With ωB97M-V//ωB97X-D3(BJ), we obtain for gaseous SeO2F (name: fluorodioxoselenium) (remark: spin-contaminated) an energy of the optimised, rearranged cation relative to the vertically ionised molecule of -1.32 eV.
With B2GP-PLYP-D3(BJ)//ωB97X-D3(BJ), we obtain for the gas-phase dissociative electron attachment e⁻ + HfMe2 → HfMe⁻ + CH3 (remark: not checked against measurements; the spin-orbit correction may lower a closed shell slightly too much) a thermochemical threshold at 0 K of 2.99 eV.
Calculations on the reaction O-H* + GeH4 → O-GeH3* + H2 on amorphous Si2N2O surface model with NH2, OH and NH groups at respective areal densities of 1.7, 3.4 and 3.4 nm⁻² (1.18 nm² supercell, gas pressure 10 Pa) with transition-state theory on ωB97M-V//r2SCAN+rVV10 (remark: r2SCAN+rVV10 missed its lab check on sticking probabilities; its edge-sharing tetrahedra may be unusually reactive; one patch of a glass that a learned potential made; the slab has a lower form) yield a log10 of the net rate per site in s⁻¹ at 150 °C, ignoring competing reactions of -15.8, a log10 of the net rate per site in s⁻¹ at 250 °C, ignoring competing reactions of -12.6, a log10 of the net rate per site in s⁻¹ at 350 °C, ignoring competing reactions of -10.4 and a log10 of the net rate per site in s⁻¹ at 450 °C, ignoring competing reactions of -8.8.
With HSE, we obtain for a complex of an O-site vacancy and a Si-on-Hf substitution in monoclinic HZO (#7) (ordered alloy, ground-state structure in each charge state) (remark: not checked against measurements) a ΔE_f (q = 0) at a hydrostatic volume change ΔV/V_0 = -1.5% of 94 meV, a ΔE_f (q = 0) at a hydrostatic volume change ΔV/V_0 = +1.5% of -109 meV, a formation enthalpy change of the defect in charge state 0 with -2% equibiaxial strain in the (001) plane of 29 meV, a formation enthalpy change of the defect in charge state 0 with +2% equibiaxial strain in the (001) plane of -172 meV, a ΔE_f (q = 0) at -1% strain under uniaxial stress along [100] of 32 meV and a ΔE_f (q = 0) at +1% strain under uniaxial stress along [100] of -46 meV.
With HSE, we obtain for an O vacancy holding two H in amorphous InGaZnO4 of low density (4.75 g/cm³) (mean over sites) (remark: a learned potential made the glass; not checked against measurements) an energy change per H on filling the vacancy from H2 gas (negative if energy is released), charge state 0 when empty and 0 when filled, E_F = E_C of 0.13 eV and an energy change per H on filling the vacancy from H2 gas (negative if energy is released), charge state +2 when empty and 0 when filled, E_F = E_C of -0.30 eV.
Calculations on a Br atom (bonded to H, and to Ir of the surface; donating an H bond to O) of intact adsorbed HBr on Ir(111)-(2×2) with 0.25 ML of O in fcc sites (adsorbed at a surface density of 0.98 × 10¹⁴ per cm²) with RPBE ΔSCF on r2SCAN+rVV10 geometries (remark: at best metastable, as a reacted form is lower) yield a Br 3d5/2 core-electron binding energy (CEBE) from E_F on a scale anchored to one measured line of 70.29 eV.
With RPBE at r2SCAN's lattice, we obtain for Se on Si's site next to interstitial O in diamond cubic Si (Fd-3m) (charge +1, Cs symmetry) a ⟨d(O–Si)⟩ (defect O, 2 neighbors, 64-site cell, 1 k-point) of 1.634 Å.
Calculations on the reaction SiH4(g) + NH2* → NH(SiH3)* + H2(g) (exchange with a surface group; the two bonds swap partners) at a surface Ga atom on GaN(0001) surface with spectator H adatoms away from the reaction site (three-quarters of the surface atoms H-terminated, an adjacent Ga among them, A = 1.05 nm² per cell) with HSE06-D3(BJ)//r2SCAN+rVV10 (remark: not checked against measurements; the surface rearranged as it relaxed) yield an adsorption energy before reaction (negative if bound) of -0.68 eV, a reaction energy ΔE, separated reactants → separated products of -0.61 eV, a reaction energy from separated reactants to adsorbed products, before desorption of -0.87 eV and an energy of desorption of the gaseous product of 0.25 eV.
With PBE0-D3(BJ), we obtain for the gas-phase reaction Cu(nacnac)(vtms) → Cu(nacnac) + SiMe3(vinyl) (nacnac: N,N'-dimethyl-2,4-pentanediiminato, vtms: vinyltrimethylsilane) a shortest Cu-C bond length to the leaving ligand in the reactant of 1.967 Å, a largest Cu-C separation between the centre and the leaving ligand in the reactant of 1.985 Å, a summed Wiberg-Mayer bond order to the departing ligand of 0.78, an atoms-in-molecules (AIM) charge on the leaving ligand in the reactant of -0.16 e and an electronic dissociation energy to unrelaxed fragments of 215 kJ/mol.
With ωB97X-D3(BJ), we obtain for gaseous IrI(CO)2⁺ (doublet, cation of: dicarbonyliodoiridium) a zero-point vibrational energy (ZPVE) of 0.482 eV, a lowest normal-mode frequency (harmonic) of 52 1/cm and a highest harmonic frequency of 2280 1/cm.
Calculations on the dissociation of adsorbed CH3NHC into adsorbed CH3NC and H on Cu(111) with rev-vdW-DF2 yield a TS N···H distance (bond cleavage) of 1.44 Å, a ν‡ (magnitude of the imaginary frequency, fixed slab) of 1466 1/cm, a net Bader charge of the adsorbate at the transition state of -0.42 e and a zero-point energy correction to the forward activation energy of -0.22 eV.
Calculations on an unsupported 0.7-nm-thick nanosheet with (10-10) faces, made of hexagonal ruthenium (#194) (6-atomic-layer film at 300 K, current flow parallel to [1-210], two Ru-terminated surfaces with a first interlayer distance of 0.78 Å as cleaved, 8.7 ordered F adatoms per nm² on the upper one, from atomic-sphere projection weights) with r²SCAN (remark: magnetic here, unlike the bulk, perhaps spuriously; functionals differ widely on its moments) yield a proportion of the total ballistic conductance G_bal in atomic plane 6, counting from the top of 18.6 %.
With r²SCAN, we obtain for InP (F-43m) with Ge replacing 1.56% of the P atoms (3.1×10²⁰ cm⁻³) (regular array of uncharged dopant atoms, r2SCAN+rVV10-optimized cell of the undoped host, spin-orbit effects omitted) (remark: not checked against measurements; its carriers are neither clearly free nor bound; the valence band edge is ill-defined) a shift caused by doping in the lowest of the levels split from the top of the valence band of -0.241 eV, a spectral weight of the lowest VBM-derived level of 23 %, a dopant-induced energy shift of the second-lowest-lying state split from the valence-band edge of 0.131 eV and a spectral weight w of the second-lowest-lying state split from the VB edge of 76 %.
Calculations on Rb_i in amorphous InGaZnO4 (q = +1, midgap Fermi level, mean over the most stable site in each supercell) with r2SCAN+rVV10 on r2SCAN geometries (remark: not checked against measurements; a learned potential made the glass) yield an insertion energy relative to bulk Rb of -2.57 eV and an incorporation energy relative to an isolated Rb atom of -3.39 eV.
With rev-vdW-DF2, we obtain for WCl2* → WCl* + Cl* on the Si-terminated tetragonal WSi2(112) surface (remark: this method puts whole depositions too far uphill) a ΔE of reaction with adsorbates at infinite separation of -0.38 eV.
With r2SCAN+rVV10, we obtain for a free-standing (-201) film of 10 cation layers cut from β (C2/m) Ga2O3 (indexed on a 12.2 × 3.0 × 5.8 Å cell, bare) (remark: this method missed its lab check) a relative change in interlayer spacing from the bulk value for cation layers 1 and 2 (layer 1 at the surface, mean of the two faces) of -26.4 %, a relative change in interlayer spacing from the bulk value for cation layers 2 and 3 (layer 1 at the surface, mean of the two faces) of 5.9 %, a relative change in interlayer spacing from the bulk value for cation layers 3 and 4 (layer 1 at the surface, mean of the two faces) of 0.3 %, a relative change in interlayer spacing from the bulk value for cation layers 4 and 5 (layer 1 at the surface, mean of the two faces) of -0.4 % and a relative change in interlayer spacing from the bulk value for cation layers 5 and 6 (layer 1 at the surface, mean of the two faces) of -0.2 %.
With r²SCAN, we obtain for V_O in Ru(0001)/a-HfO2/Ru(0001) (N = 10.5×10¹³ cm⁻², a-HfO2 site coordinated to 3 Hf, 9.3 Å from the electrode's outermost plane at interface 1) (remark: one site in one model; includes a wider rearrangement of the stack; a lone defect's would differ; not checked against measurements) an E^f at E_F of the metal electrode, vs. O2 molecules of 3.57 eV, a ΔE_scav for O from this site to an interstitial position in the bulk-like part of the electrode (< 0 favourable) of 4.49 eV and a segregation energy of this site's O to the nearer interface (negative = segregation favored) of -0.08 eV.
With GGA-PBEsol, we obtain for interstitial N at the coincidence interface of Si-terminated CoSi2(111) with β-Si3N4(0001) (area per solute 0.49 nm², supercell with 4:1 surface cells, rotation angle 0°, in-plane strains in Si3N4 of -1.2% and -1.2%) (remark: the same calculation in r2SCAN missed its lab check; an idealized interface, with no sites tried inside the Si3N4; the fracture surfaces are metastable) a Rice-Wang strengthening energy per solute atom (positive = strengthening, negative = embrittling), solute remaining on the CoSi2 surface of 0.63 eV.
With r²SCAN, we obtain for an In atom (bonded to 6 O; 3.63 Å from the defect) at an O vacancy (charge 0; the missing O was bonded to 1 Ga and 2 Zn; nearest metals Ga at 1.6 Å, Zn at 1.7 Å, Zn at 1.7 Å, Zn at 3.0 Å and Zn at 3.2 Å) in amorphous phase of In-Ga-Zn-O with 5:1:3 cation stoichiometry (remark: such values missed their lab check, which had only other elements; a learned potential made the glass) a C_Q(¹¹⁵In) of 247 MHz and an electric field gradient asymmetry parameter of 0.77.
Calculations on the formation of CNH2* and H* from CHNH2* on the Mo/N-terminated β-Mo2N(001) slab with optB88-vdW//rev-vdW-DF2 (remark: the same calculation in rev-vdW-DF2 missed its lab check) yield an intrinsic activation energy of the surface step, from the adsorbed reactant of 0.31 eV.
Calculations on Si2H6(ads) on bare cubic-phase TaN(100), distorted (not dissociated, surface concentration 0.65E14 cm-2) with RPBE (remark: distant slab atoms move, so it may depend on the cell's size; the thin slab distorts; the surface is metastable, as it has a lower form; at best metastable, as a reacted form is lower in r2SCAN+rVV10) yield a length of the shortest adsorbate-to-surface Si-N bond of 1.78 Å.
Calculations on Co at the Σ11 (113)[1-10] symmetric tilt grain boundary in fcc Rh (substituting for Rh, 8.35 solute atoms per nm²) with r²SCAN yield a minimum Co–Rh separation of 2.46 Å, a smallest distance between two Co atoms of 2.69 Å, a q_Bader(Co solute) of 0.43 e, a GB expansion along the plane normal, referenced to the clean GB of -0.13 Å and a magnetic moment at the Co solute site of 2.19 μB.
With GGA-PBEsol, we obtain for a Pt-site vacancy in tetragonal diplatinum silicide (#139) (remark: the same calculation in r2SCAN missed its lab check on diffusion in compounds) an E_f,eff (300 °C, stoichiometric composition) of 1.29 eV.
With ωB97M-V//ωB97X-D3(BJ), we obtain for the gas-phase dissociation Mo(EtCp)(CO)(NO)⁺ → Mo(CO)(NO)⁺ + EtCp (remark: not checked against measurements; the double hybrid and the other functionals disagree; spin-contaminated) a dissociation energy at 0 K of 4.84 eV.
Calculations on the band of the O-H stretch of OH bonded to Si (3 modes per cell) at the reacting site before the step O-H* + HfBr4 → O-HfBr3* + HBr on α-cristobalite SiO2(101) with 4.9 single silanols per nm² (1.6 nm² cell) with GGA-PBEsol yield a mean bond length ⟨r⟩ of the stretching bonds of 0.979 Å.
With HSE06 (partly with r2SCAN force constants) + T-matrix, we obtain for a Sc substitutional in cubic carbon (#227) (in the q = -1 charge state) (remark: not checked against measurements; from a small supercell, whose images affect the defect strongly) a frequency of resonant phonon scattering of 4.6 THz.
With ωB97M-V without VV10//ωB97X-D3(BJ), we obtain for gaseous GeH2(NMe2)2 (name: bis(dimethylamino)germane) (remark: not checked against measurements) an orientationally averaged static electronic polarizability of 15.2 Å³.
With r2SCAN+rVV10//rev-vdW-DF2, we obtain for nitrogen adatom layer on the CoSi(100) surface exposing both cobalt and silicon (slab area 1.17 × 10⁻¹⁴ cm² per cell) (remark: not checked against measurements; lies above a mixture of thinner and denser layers in rev-vdW-DF2; the slab's lower magnetic state isn't used) a mean reaction energy per adsorbate for forming the adlayer from N2(g), at 5.1 nm⁻² of -0.05 eV.
Calculations on the aqueous SiH(SiH3)2-H + H2O reaction (Si-H cleavage, Si cluster model) (pure water, 3 explicit water molecules added, via the associative pathway) with LC-ωPBE-D3(BJ)/SMD//B3LYP-D4 (remark: this method missed its lab check; the change with temperature is unreliable) yield a log10 of the reaction rate per bond in 1/s from the Eyring equation for pure water at 80 °C of -7.1 and a log10 of the reaction rate per bond in 1/s from the Eyring equation for pure water at 160 °C of -5.0.
Calculations on N in an interstitial site at the (110) twin boundary of MnP-structured NiSi (Γ = 1/0.68 atoms/nm²) with GGA-PBEsol (remark: not checked against measurements; the fracture surfaces are metastable) yield a Rice-Wang ΔW_sep per solute, most favorable free-surface site on either side of the fracture (< 0 embrittling) of -2.15 eV.
With PBEsol (partly with r2SCAN force constants) + T-matrix and Boltzmann transport, we obtain for F on As's site in zinc-blende InAs (F-43m) (charge +2, F relaxed off the site, no free-carrier scattering) (remark: the same calculation in r2SCAN missed its lab check on dopants that give free carriers; the defect's scattering is probably a little low; the host's gap nearly or wholly closes in this functional; rough, as a distortion around the defect is nearly unstable) a defect concentration for a 10% reduction in lattice thermal conductivity at 300 K of 1.7e+18 cm^-3 and a defect concentration for a 50% reduction in lattice thermal conductivity at 300 K of 3.3e+19 cm^-3.
With GGA-PBEsol, we obtain for polar orthorhombic (Pca21) Hf0.5Zr0.5O2 with Dy on 12.5% of the cation sites and compensating vacancies on 3.12% of the O sites (stress-free, one quasi-random Hf14Zr14Dy4O62 cell, uniform polarization reversal with oxygen crossing the cation planes, through Pbcm) (remark: the same calculation in r2SCAN+rVV10 missed its lab check; real films switch at far lower fields) an intrinsic E_c from the steepest slope of the path (forward) of 21.8 MV/cm and an intrinsic switching field from the maximum slope of the energy path, backward of 28.4 MV/cm.